Simulation summary

At the r2SCAN+D3(BJ) level, Ga<sub>4</sub>InN<sub>5</sub> (Immm) shows an electron band mass of 0.28 m₀. At the r2SCAN-L level, ZrTiS<sub>2</sub>Se<sub>2</sub> (P3m1) shows an electron band mass of 1.12 m₀. At the r2SCAN+D3(BJ)-ATM level, LuGe<sub>2</sub>TaO<sub>8</sub> (I-4) shows an electron band mass of 1.72 m₀. At the DFT (r2SCAN) level, ZnGa<sub>2</sub>SnN<sub>4</sub> (I-42m) shows an electron band mass of 0.12 m₀. At the DFT (LDA) level, AgBa₂CuF₂Te₂ (P-4m2, #115) shows an electron band mass of 0.33 m₀. According to DFT (PBEsol), YAgSe<sub>2</sub> (P3m1) has an electron band mass of 0.20 m₀. At the LAK level, In₂LaNaBr₆ (R3) (remark: doubtful) shows an electron band mass of 5.09 m₀. At the r2SCAN+rVV10+SOC level, MgPb<sub>3</sub>S<sub>4</sub> (C2/m) shows an electron band mass of 0.29 m₀. According to DFT (r2SCAN), CdZn<sub>3</sub>Se<sub>3</sub>Te (R3m) has an electron band mass of 0.11 m₀. At the DFT (PBEsol) level, BaSr<sub>3</sub>Ca<sub>2</sub>O<sub>6</sub> (C2/m) (remark: doubtful) shows an electron band mass of 0.52 m₀. According to DFT (r2SCAN), Mg<sub>2</sub>SnGeO<sub>6</sub> (C2/m) has an electron band mass of 0.29 m₀. At the MS-B86bl level, CsRbCaFI<sub>3</sub> (Imm2) shows an electron band mass of 0.39 m₀. At the DFT (r2SCAN) level, Ge<sub>2</sub>S<sub>3</sub>Se (P-3m1) shows an electron band mass of 0.38 m₀. According to DFT (r2SCAN), CaMgS<sub>2</sub> (P4/mmm) has an electron band mass of 0.35 m₀. At the DFT (PBEsol) level, Zn<sub>4</sub>SnSiO<sub>8</sub> (F-43m) shows an electron band mass of 0.24 m₀. According to BEEF-vdW, KrH<sub>2</sub> (P4<sub>2</sub>/mnm) has an electron band mass of 0.82 m₀.